Calculated properties

With r2SCAN meta-GGA, we obtain for a free-standing (100) slab, 0.75 nm thick, of AlRu (No. 221) (5 atomic planes thick, aluminum outermost on each side) a density of states at the Fermi level of 0.173 states/(eV atom).
With LDA on PBEsol geometries, we obtain for antisite disorder in TiSi2 (Cmcm) (long-range order parameter 0.91, where 1 is ordered and 0 random) a density of states at the Fermi level of 0.32 states/(eV atom) and an E − E_perfect per atom of 0.094 eV per atom.